[r2SCAN] In3Mg3Rh (space group P6_3/mmc, no. 194): reflectance dip wavelength = 570 nm, reflectivity at the dip = 63 %
[r2SCAN+rVV10] Rb2SeI2Br4 (space group I4/m): electron density-of-states effective mass = 0.89 mₑ, N_C (300 K) = 2.1e+19 cm⁻³, energy offset of the second conduction band from the first = 1.19 eV, hole effective mass = 1.2 mₑ, hole density-of-states effective mass = 3.4 mₑ, VB effective density of states at room temperature = 1.6e+20 cm⁻³